Simulation summary

Calculations on a free-standing (100) film of 6 cation layers cut from antipolar orthorhombic (Pbca) Hf0.5Zr0.5O2 (indexed on a 10.0 × 5.2 × 5.1 Å cell, Hf and Zr in alternate planes, with 1 H2O taken up on each face per 27 Å² cell) with one-shot HSE06 on r2SCAN+rVV10 orbitals and geometries (remark: the same calculation in r2SCAN+rVV10 missed its lab check; the bare film is only metastable) yield a reaction energy per H2O taken up by the bare film (negative if exothermic) of -1.732 eV.
With transition-state theory on HSE06-D3(BJ)//r2SCAN+rVV10, we obtain for the reaction O-H* + O-AlMe2* → (O)2AlMe* + CH4 (later ligand exchange; following O-H* + AlMe3 → O-AlMe2* + CH4; the grafted Al is bonded to one O and one OH of the surface) on α-cristobalite SiO2(101) with 4.9 single silanols per nm² (1.63 nm² cell) (remark: r2SCAN+rVV10 missed its lab check on barriers) a barrier-crossing rate constant at 100 °C expressed as log10(k/s⁻¹) of 6.5, a barrier-crossing rate constant at 200 °C expressed as log10(k/s⁻¹) of 8.0, a barrier-crossing rate constant at 300 °C expressed as log10(k/s⁻¹) of 9.0 and a barrier-crossing rate constant at 400 °C expressed as log10(k/s⁻¹) of 9.7.
Calculations on gaseous LaCp (name: (cyclopentadienyl)lanthanum) with binary-encounter-Bethe (BEB) theory on G0W0 levels//ωB97X-D3(BJ) (remark: not checked against measurements; a ground state's spin is unsure; spin-contaminated) yield a total electron-impact ionization cross section at the peak of 21.1 Å² and an electron energy at which the ionization cross section peaks of 56 eV.
With LAK, we obtain for C_N in the a-HfO2/a-SiO2 stack between TiN(001) contacts with 1.7 excess O per nm² (in the electrode's outer plane at interface 1 (with the amorphous HfO2), at a site bonded to 5 Ti, 8.6×10¹³ per cm²) (remark: one site in one model; not checked against measurements) a formation energy at the electrode Fermi level, referenced to graphite and molecular N2 of 2.20 eV.
Calculations on gaseous SiCl3(iPr-amd)⁺ (doublet, cation of: trichloro(N,N'-diisopropylacetamidinato)silane) with ωB97X-D3(BJ) yield a highest Hirshfeld spin population among the chlorine atoms of 0.01 and a Hirshfeld spin population on the N,N'-diisopropylacetamidinato ligand of 0.96.
Calculations on an O atom (neighbours Ga at 1.86 Å (which has 4 O), Zn at 1.93 Å (4 O), Zn at 1.95 Å (4 O)) in Ga-Zn-O in the amorphous phase (Ga:Zn at. ratio 1:2) (defect-free, quenched sample 4, 1 eV broadening, energy scale calibrated to ZnO's measured peak) with r2SCAN with a full core hole (remark: not checked against measurements; a learned potential made the glass) yield an O K-edge σ_abs at peak 1 of 3 of 1.10 Mb, an O K-edge XANES peak height (absolute cross section, 2nd of 3 peaks) of 0.84 Mb and an O K-edge XANES peak cross-section (peak 3 of 3) of 0.39 Mb.
With r2SCAN+rVV10 on r2SCAN geometries, we obtain for amorphous Si2N2O with one added Ag atom (charge +1, mean over cells) (remark: not checked against measurements; a learned potential made the glass; the guest binds to a flaw of the glass in some cells) a migration barrier over 10 Å from the lowest-energy site of 2.37 eV.
With HSE06, we obtain for a pair made of a Ba-on-Hf substitution and a Ti-on-Hf substitution in baddeleyite-type hafnium oxide (in its lowest form at each charge) (remark: the supercell may bias an open shell's anisotropy; not checked against measurements) an E_f(strained) − E_f(unstrained) for q = -3 at EF = E_VBM, hydrostatic ΔV/V0 = -1.5% of 414 meV, an E_f(strained) − E_f(unstrained) for q = -3 at EF = E_VBM, hydrostatic ΔV/V0 = +1.5% of -396 meV, a strain-induced shift in formation energy under -2% in-plane biaxial strain on (001), q = -3, EF = E_VBM of 842 meV, a strain-induced shift in formation energy under +2% in-plane biaxial strain on (001), q = -3, EF = E_VBM of -766 meV, a formation energy relative to the unstrained crystal at -1% strain under [100] uniaxial stress, charge -3, Fermi energy at the valence band edge of 234 meV and a formation energy relative to the unstrained crystal at +1% strain under [100] uniaxial stress, charge -3, Fermi energy at the valence band edge of -244 meV.
With r2SCAN+rVV10, we obtain for the etch step *PH + HCl(g) → Cl (on 1 In) + *PH-H (HCl splitting its H-Cl bond; once the site has reacted with 1 HCl) on pristine InP(110) (1.47 nm² cell) (remark: its k-points omit Γ, so the gap may be too wide) a slab valence band maximum (VBM) including surface states, relative to vacuum, before reaction of -5.94 eV and a LUMO level of the slab before the etch step (E_vac = 0) of -4.05 eV.
Calculations on a W-on-Zn substitution in cubic ordered ZnSe0.25S0.75 in No. 215 (an ordered alloy) with DD-RSH-CAM (remark: a charge may not be stable) yield a highest thermodynamically stable charge state of 3 e and a lowest value of q among the stable charge states of -2 e.
Calculations on a pair made of a Be-on-Ga substitution and the O vacancy in beta-gallium oxide (charge -1, at a 6-fold site of Ga and a 3-fold site of O, C1 but nearly Cs symmetry) with PBEsol at r2SCAN's lattice yield a mean Be–O distance (defect Be to 3 O neighbours) of 1.593 Å.
With r²SCAN, we obtain for zinc-blende SiC (3C, F-43m) with 6.25% In substitution on the C sublattice (3.0×10²¹ dopants/cm³) (periodic array of neutral dopants, at the undoped r2SCAN lattice, no spin-orbit coupling) (remark: not checked against measurements) a magnetic moment per impurity atom of 0.34 μB, an In magnetic moment of 0.07 μB and a moment carried by the atoms neighbouring indium of 0.06 μB.
Calculations on a N-on-O substitution in rutile tin dioxide (net spin 1 μB at charge +4 and 2 μB at charge +3, in a metastable form at charge +3) with DD-r2SCAN (remark: it has rearranged away from the named sites; the same atoms are lower as another defect; one charge is never the lowest (negative U); such values missed their lab check) yield a Franck–Condon relaxation energy in charge state +4 after a vertical transition from charge state +3 of 1.09 eV, a Huang-Rhys parameter for charge state +4, from the relaxed geometry of charge state +3 of 36, an accepting-mode phonon energy ħΩ for charge state +4, along the +4/+3 configuration coordinate of 25 meV, an accepting-mode phonon energy ħΩ for charge state +3, along the +4/+3 configuration coordinate of 22 meV and a luminescence band width at 0 K for capture of a hole by the defect with charge +3 of 0.51 eV.
With r²SCAN, we obtain for an In atom (bonded to 5 O; 3.60 Å from the defect) at interstitial H (charge -1; as a hydroxyl; nearest metals Zn at 2.3 Å, Zn at 2.6 Å, In at 2.7 Å, In at 2.7 Å and In at 3.0 Å) in In-Zn-O in the amorphous phase (In:Zn at. ratio 5:1) (remark: not checked against measurements; a learned potential made the glass; it may ionize in a larger cell; metals trap two of the electrons, and in HSE06 such forms are almost never as stable as charge +1; includes a lasting rearrangement of the glass; without the cell's charged background, about 0.2 eV higher per unit of positive charge; with the core hole its sign may differ) an initial-state indium 1s core-electron binding energy minus its mean value in the film without defects of 0.08 eV and a defect-induced initial-state shift in the In 1s binding energy of the same atom of 0.27 eV.
With r²SCAN, we obtain for yttrium-doped cubic SrTiO3 (space group Pm-3m), 3.7% Sr-site substitution, 6.2×10²⁰ cm⁻³ (periodic array of neutral dopants, at the undoped r2SCAN lattice, no spin-orbit coupling) (remark: the same calculation in HSE06 missed its lab check; forms that distort the whole host were lower) a calculated change in Eg on adding as many electrons to the undoped host in jellium of 0.052 eV, a m*_opt (undoped host + jellium, same electron concentration) of 0.717 m_0 and an unscreened Drude plasma energy with the dopants replaced by jellium at the same free-electron density of 1.09 eV.
Calculations on As randomly substituted for W in cubic W (tungsten) in No. 229 (3.0 per 100 lattice sites, atoms at rest, averaged over directions) with PBEsol + Kubo-Greenwood (remark: spin-orbit coupling, which is left out, would probably raise it) yield a residual resistivity ρ0 of 30.6 uOhm cm and a residual electrical resistivity normalized by defect concentration of 10 μΩ cm per % of sites.
Calculations on the protolytic elimination of HCl from BCl(OCH3)2 + CH3OH to form B(OCH3)3 in the gas phase with transition-state theory with Eckart tunneling on PW6B95-D3(BJ)//ωB97X-D3(BJ) (remark: the same calculation in ωB97M-V missed its lab check on rates) yield a decadic logarithm of the reaction rate constant in cm³ per molecule per second at 100 °C in the high-pressure limit of -19.2, a decadic logarithm of the reaction rate constant in cm³ per molecule per second at 200 °C in the high-pressure limit of -18.3, a decadic logarithm of the reaction rate constant in cm³ per molecule per second at 300 °C in the high-pressure limit of -17.7 and a decadic logarithm of the reaction rate constant in cm³ per molecule per second at 400 °C in the high-pressure limit of -17.2.
With HISS, we obtain for the Al vacancy in theta-alumina (on the Al site with 4 O neighbours at a mean 1.77 Å, net spin 2 μB at charge -1 and 1 μB at charge -2, in a metastable form at charge -1) (remark: such values missed their lab check) a Franck–Condon relaxation energy in charge state -1 after a vertical transition from charge state -2 of 1.59 eV, a Huang-Rhys parameter for charge state -1, from the relaxed geometry of charge state -2 of 23, an accepting-mode phonon energy ħΩ for charge state -1, along the -1/-2 configuration coordinate of 63 meV, a Franck–Condon relaxation energy in charge state -2 after a vertical transition from charge state -1 of 1.70 eV, a Huang-Rhys parameter for charge state -2, from the relaxed geometry of charge state -1 of 23 and an accepting-mode phonon energy ħΩ for charge state -2, along the -1/-2 configuration coordinate of 68 meV.
With BEEF-vdW on rev-vdW-DF2 geometries, we obtain for an ordered monolayer of the thiol C11H25NS (R-SH → RS* + ½ H2, R = 11-aminoundecyl) on bare (0001)-oriented cobalt surface (3.81 molecules per nm², 1 per cell) (remark: not checked against measurements) an average reaction energy per adsorbate (uncoated surface and gas as reference, negative = favourable) of -1.97 eV and a substrate workfunction (WF) before SAM deposition of 5.14 eV.
Calculations on one impact of a neutral 5 eV F atom on free-standing single-layer hexagonal BN (incident along the normal, on a line that passes 0.71 Å from B at the top and 0.73 Å from N at the top, slab at 0 K, depths below the host's highest atom, negative above it) with r2SCAN molecular dynamics (remark: one trajectory, not a mean) yield a kinetic energy (KE) of the bombarding particle after 1.2 fs of 5.46 eV, a kinetic energy (KE) of the bombarding particle after 9.6 fs of 5.75 eV, a kinetic energy (KE) of the bombarding particle after 17.8 fs of 5.63 eV, a kinetic energy (KE) of the bombarding particle after 27.7 fs of 0.70 eV, a kinetic energy (KE) of the bombarding particle after 33.8 fs of 0.15 eV and a kinetic energy (KE) of the bombarding particle after 74.4 fs of 0.02 eV.
Calculations on a pair made of a C-on-Si substitution and a Ti-on-Si substitution in beta-silicon nitride (net spin 1 μB at charge -1 and 0 μB at charge -2, in a metastable form at charge -2) with HSE06 (remark: it has rearranged away from the named sites; a lower electronic state was found; the carrier changes its orbital on the way; one vibration describes it poorly; from an extrapolated curve; such barriers missed their lab check, and real ones can be far lower) yield a classical electron capture barrier at charge -1 from the configuration coordinate diagram of 0.03 eV and a classical barrier to hole trapping by the defect in charge state -2, from configuration-coordinate curves of 2.31 eV.
With CCSD(T)//ωB97X-D3(BJ), we obtain for the insertion reaction VCl4 + SiCl2 → V(SiCl3)Cl3 in the gas phase (remark: the same calculation in ωB97M-V missed its lab check on transition metals' reaction enthalpies) a ΔH of reaction at 298 K of -128.7 kJ mol⁻¹.
Calculations on an ordered monolayer of the sulfonic acid C6H6O3S (R-SO3H → RSO3* + ½ H2, R = phenyl) on bare (111)-oriented gold surface (3.92 molecules per nm², 2 per cell) with rev-vdW-DF2 (remark: not checked against measurements; without the herringbone reconstruction) yield an average reaction energy per adsorbate (uncoated surface and gas as reference, negative = favourable) of -0.40 eV, a monolayer formation energy per unit area from the uncoated surface and the gas (negative if favourable) of -1.6 eV/nm² and a substrate workfunction (WF) before SAM deposition of 5.49 eV.
Calculations on polar orthorhombic (Pca21) Hf0.5Zr0.5O2 ((011) film at -1% biaxial strain, one quasi-random Hf16Zr16O64 cell, uniform polarization reversal with the polar and spacer layers swapping roles) with r²SCAN (remark: not checked against measurements) yield a ferroelectric switching barrier of 58.6 meV per formula unit and a Ps = ΔP/2 along the c axis of 54.1 μC/cm2.
With B3LYP-D4/C-PCM, we obtain for the oxidation of the Si-Si bond in the silicon cluster model SiH(OH)2-SiH3 by H2SO5 in aqueous solution (3 further explicit waters, etchant at 1 mol/L, its parts already together, one-step oxidation) (remark: this method missed its lab check) a free-energy increase ΔG at 25 °C between the two states identified by ωB97M-V as setting the barrier of 76.9 kJ mol⁻¹.
With r²SCAN, we obtain for the (001) facet of tetragonal Ti2N (dititanium nitride) in No. 136 (anti-rutile-type structure, 18.1 Å slab, relaxed in the 1×1 cell, cut between atomic planes 1.51 Å apart, with Ti and N outermost on both sides, for the Ti atom 1.50 Å below the outermost atom) (remark: r2SCAN probably overstates the clean faces' magnetism) an outward relaxation relative to the bulk-terminated position of -0.03 Å, a displacement parallel to the surface from the ideal bulk site of 0.01 Å, a Bader effective charge Q of 1.12 e, a d_min(Ti-N) of 2.069 Å and a magnetic moment on the atom of 0.03 μB.
Calculations on an O atom (bonded to 1 In, 1 Ga and 1 Zn at 1.84 to 2.12 Å) (the lower in coupling of 2 such) in amorphous InGaZnO_x (In/Ga/Zn molar ratio 1/3/6) (defect-free, quenched sample 5) with r²SCAN (remark: such values missed their lab check; a learned potential made the glass) yield a ¹⁷O quadrupole coupling C_Q (eQV_zz/h) of 4.95 MHz and an electric-field-gradient (EFG) asymmetry η of 0.41.
Calculations on an O atom (bonded to 2 Ga and 1 Zn at 1.82 to 1.96 Å) (the lower in coupling of 2 such) in Ga-Zn-O in the amorphous phase (Ga:Zn at. ratio 1:1) (defect-free, quenched sample 4) with HSE06 on r2SCAN geometries (remark: such values missed their lab check; a learned potential made the glass) yield a ¹⁷O quadrupole coupling C_Q (eQV_zz/h) of 5.88 MHz.
Calculations on a pair made of a Mn-on-Ga substitution and F in an interstitial position in GaN (gallium nitride) (charge +1, spin 1, about Cs symmetry, nucleus: Ga with 4 N at 1.93 to 2.01 Å, 3.24 Å from the atom with the most spin, mean of 2 alike) with HSE06 (remark: may be spin-contaminated; the isotropic part lacks core polarization) yield a smallest-magnitude principal value of the ⁶⁹Ga hyperfine tensor of 27.6 MHz, an intermediate-magnitude principal value of the ⁶⁹Ga hyperfine tensor of 27.7 MHz and a gallium-69 hyperfine parameter along the principal axis of strongest coupling of 32.9 MHz.
Calculations on an Ir-on-Zr substitution in monoclinic zirconia (net spin 1 μB at charge -4 and 0 μB at charge -5) with HSE06 (remark: it has rearranged away from the named sites; one charge is never the lowest (negative U); such values missed their lab check) yield a Franck–Condon relaxation energy in charge state -4 after a vertical transition from charge state -5 of 1.04 eV, a Huang-Rhys parameter for charge state -4, from the relaxed geometry of charge state -5 of 36, an accepting-mode phonon energy ħΩ for charge state -4, along the -4/-5 configuration coordinate of 24 meV, a Franck–Condon relaxation energy in charge state -5 after a vertical transition from charge state -4 of 1.01 eV, a Huang-Rhys parameter for charge state -5, from the relaxed geometry of charge state -4 of 35 and an accepting-mode phonon energy ħΩ for charge state -5, along the -4/-5 configuration coordinate of 23 meV.
With GGA-PBEsol, we obtain for a pair made of substitutional N and substitutional Sn in Ge (germanium) (at the measured lattice, charge -1, Cs symmetry, local vibrational mode: the 2nd highest of 2) (remark: the structure may be metastable in r2SCAN) an ω_harm (64-site cell, 1 k-point) of 493 cm^-1.
With optB88-vdW//rev-vdW-DF2, we obtain for the reaction MoOF4* + Al* → MoOF3* + AlF* on Mo(110) precovered with 14.3 Al per nm² (1.12 nm² cell) (remark: the same calculation in rev-vdW-DF2 missed its lab check on clean surfaces' barriers; an adsorbed state may be short-lived; it may split as it lands; the saddle has no imaginary mode on a rigid slab) a reaction barrier referenced to the separately adsorbed reactants of 0.62 eV.